Simulation summary

- monoclinic Ba7Sr8CuO16 (barium strontium copper oxide) [C2/m, monoclinic]: r²SCAN0 calculated density 5.61 g cm⁻³, energy relative to the most stable decomposition products 95 meV atom⁻¹
- monoclinic SnMo2O8 (tin molybdenum oxide) [P2/c, monoclinic]: HSE06 calculated smallest direct gap 4.06 eV, calculated band gap with SOC 4.02 eV, calculated density 5.39 g cm⁻³, energy relative to the most stable decomposition products 62 meV atom⁻¹
- monoclinic Sn2Be2AsP3 [C2, monoclinic], point defect Nb_Sn: the study of a defect in HSE06 (with r²SCAN's lattice and size correction) defect acceptor charge transition level (CTL) relative to EV from the HSE06 hybrid functional 0.85 eV, HSE06-calculated depth ΔE of the deepest defect level from the closer of Ec and Ev 0.63 eV, niobium donor binding energy below the conduction band edge with the HSE06 hybrid functional 1.27 eV
- monoclinic Li2SiTe3 [Cc, monoclinic]: the study of doping limits (r²SCAN, against HSE06's band edges) EC − EF at the n-type doping limit 0.91 eV
- cubic PtAlGe (platinum aluminum germanide) [F-43m, cubic]: r2SCAN net magnetization 0.0 μB/atom
- Th4As3Se [Pmmm]: r²SCAN+rVV10 elongation of the Wulff shape 1.01, flatness of the Wulff polyhedron 1.01, ⟨γ⟩_Wulff 1.042 J m⁻², energy of formation of a 5 nm nanocrystal -1.394 eV per atom, sphericity Ψ of the equilibrium particle shape 0.81
- orthorhombic Zr2Ni2Si3 (zirconium nickel silicide) [Cmcm, orthorhombic]: r2SCAN V/N 15 Å^3/atom
- cubic Sc-Rh-In compound Sc2RhIn [Fm-3m, cubic], (331) slab: r2SCAN surface formation energy 1.1 J m⁻²
- triclinic ZnCu2SiTeSe3 [P1, triclinic]: HSE06+D3 net magnetization 0.0 μB/atom
- rhombohedral magnesium zirconate [R-3, rhombohedral]: G0W0@r²SCAN (with r²SCAN's spin-orbit coupling added) calculated smallest direct gap from G0W0 with spin-orbit coupling 7.04 eV, calculated G0W0+SOC direct–fundamental gap difference 0.01 eV
- monoclinic Cs2GeSe4 [C2/m, monoclinic]: r²SCAN+rVV10 calculated density 4.36 g cm⁻³, energy relative to the most stable decomposition products -19 meV atom⁻¹, atomization energy per atom 3.29 eV per atom [observed: Cs2GeSe4 (monoclinic): density = 4.34 g/cm³ (single crystal, calculated from X-ray cell)]
- Sc3Fe2Si3 [Cmcm], no spin: r2SCAN calculated density 4.41 g cm⁻³, atomization energy per atom 5.07 eV per atom, electronic DOS g(EF) 0.406 per eV per atom
- monoclinic TlAsO2 [Cc, monoclinic]: rev-vdW-DF2 calculated smallest direct gap 2.52 eV
- hexagonal Rh17V36GeC18 [P-6m2, hexagonal]: r2SCAN bulk modulus 255 GPa
- hexagonal boron nitride [P6_3/mmc, hexagonal]: HSE06 calculated band gap Eg 4.8 eV [observed: band gap = 6.0 eV (hexagonal (α-BN), approximate)]
- orthorhombic Ti3GaC (titanium gallium carbide) [Cmcm, orthorhombic]: PBEsol net magnetization 0.0 μB/atom